compound & space group & functional & electron effective mass [m0] \\
\hline
triclinic KH2S4 & P1, no. 1 & r²SCAN+rVV10 & 2.30 \\
monoclinic Ba2RuO2Se2 & C2/m, no. 12 & r2SCAN & 1.20 \\
Nb3SeICl6 & P3m1 & r²SCAN+rVV10 & 3.70 \\
monoclinic K2NdErSe4 & P2/m, no. 10 & r²SCAN+rVV10 & 0.55 \\
orthorhombic Nd2ZrSe5 & Pnma, no. 62 & r2SCAN & 0.68 \\
monoclinic TbWN3 & P21/m, no. 11 & r2SCAN & 0.98 \\
CrPaRuO6 & P-31c & r²SCAN+U & 6.10 \\
FrLiWO4 & I-4 & r²SCAN+U & 0.52 \\
BaSnS2 & P21/c & r²SCAN+rVV10 & 0.71 \\
Bi4MnS7 & C2/m & r²SCAN+rVV10 & 0.26 \\
monoclinic C2H14N2O6P2 & P21/c, no. 14 & r²SCAN+rVV10 & 1.10 \\
Rb3Ag2Cl5 & Immm & r²SCAN+rVV10 & 0.50 \\